Calculated properties

Q: What does DFT (PBEsol) give for the (110) facet of tetragonal CaYPt2 [P4/mmm] (9.8 Å slab)?
A: The workfunction is 3.18 eV.